formula & symmetry & functional & average vacancy-set energy [eV] \\
\hline
ScTaRe3Al & P63mc & r2SCAN & 3.07 \\
Zr$_2$BeAl$_3$ & R-3m & r2SCAN & 2.33 \\
TiBeSi & P6$_3$/mmc & r2SCAN & 1.45 \\
Sr2RhCu & R3m & r2SCAN+rVV10 & 1.74 \\